Simulation summary

When the gas-phase reaction Hf(OEt)4 → Hf(OH)(OEt)3 + C2H4 is calculated with transition-state theory on PBE0-D3(BJ) (remark: not checked against measurements), the log10 of the high-pressure-limit rate constant in s⁻¹ at 200 °C is -17.0, the log10 of the high-pressure-limit rate constant in s⁻¹ at 300 °C is -11.7 and the log10 of the high-pressure-limit rate constant in s⁻¹ at 400 °C is -7.9.
We ran r²SCAN-D4//ωB97X-D3(BJ) on gaseous Ta(NEt)I3 (name: (ethylimido)triiodotantalum) (remark: not checked against measurements) and found that its vertical IE is 8.53 eV, its AIE is 8.45 eV and its EA_ad is 1.57 eV.
We ran r²SCAN with half a core hole on an O atom (neighbours Zn at 1.92 Å (which has 4 O), In at 2.08 Å (5 O), In at 2.08 Å (5 O); 3.91 Å from the defect) at an O vacancy (charge 0; the missing O was bonded to 2 In and 2 Zn; nearest metals In at 1.4 Å, Zn at 1.8 Å, In at 2.4 Å, Zn at 2.8 Å and In at 3.8 Å) in amorphous InGaZnO<sub>4</sub> (1 eV broadening, energies calibrated against the measured ZnO peak) (remark: such values missed their lab check; a learned potential made the glass) and found that its photon energy at which the O K-edge absorption cross section first reaches 0.25 Mb is 531.22 eV, its spectral centroid E<sub>c</sub> of the oxygen K-edge absorption in the range 528 to 548 eV is 538.46 eV, its O K-edge NEXAFS peak position (1st of 5) is 533.0 eV, its O K-edge XAS peak position (peak 2 of 5) is 534.7 eV, its O K-edge XAS peak energy E<sub>peak</sub> (3rd of 5) is 536.8 eV and its energy of the 4th of 5 peaks in the oxygen K-edge X-ray absorption spectrum is 540.4 eV.
We ran HISS on oxygen vacancy near the SiO<sub>2</sub>/Si(110) interface (3.5 Å deep in amorphous SiO<sub>2</sub> measured from interface 1, site bonded to 2 Si atoms, Fermi level at the VBM of Si, O<sub>2</sub> molecules as reservoir) (remark: one site in one model; not converged with the cell's size; not checked against measurements) and found that its E<sub>form</sub>(q = +2) is 8.12 eV.
We ran r²SCAN+rVV10 on a surface Ru atom (bonded to 9 Ru, and to O of the adsorbate; 1.2 Å below the adsorbate-free surface's top heavy atom) beside intact adsorbed MeOH on Ru(0001), with a quarter layer of O in hcp hollows (2×2) (coverage 0.99 per nm²) and found that its shortest Ru–Ru bond length is 2.57 Å, its longest Ru–Ru bond is 2.72 Å and its ruthenium–oxygen bond distance to the adsorbate is 2.22 Å.
We ran TASK on substitutional Al on an Zn site with added H near the amorphous Al<sub>2</sub>O<sub>3</sub>/amorphous InGaZn<sub>4</sub>O<sub>7</sub> interface (a-InGaZn<sub>4</sub>O<sub>7</sub> side of interface 1, d = 0.1 Å) (remark: one site in one model; one charge is only metastable; the passivant doesn't stay bonded at the defect; its depth differs with its charge; the same calculation in HSE06 missed its lab check) and found that its +2/+1 trap level above the valence band edge of amorphous InGaZn<sub>4</sub>O<sub>7</sub> is 4.52 eV.
When the surface reaction WCl<sub>5</sub>(ads) + AlH<sub>2</sub>(ads) → WCl<sub>4</sub>(ads) + AlH<sub>2</sub>Cl(ads) on W(110) is calculated with optB88-vdW//rev-vdW-DF2 (remark: this method puts whole depositions too far uphill), the ΔE<sub>rxn</sub> (species adsorbed separately) is -0.90 eV.
We ran r²SCAN+rVV10 on a rearranged F-bearing amorphous SiO<sub>2</sub> surface in which 2.8 O atoms per nm² have each been replaced by 2 F (simulation cell with a 1.45 nm² cross-section parallel to the surface) (remark: one patch of a glass that a learned potential made) and found that its vacuum-referenced VBM of the slab's upper half is -9.40 eV and its LUMO energy of the top half of the slab with respect to the vacuum level is -2.43 eV.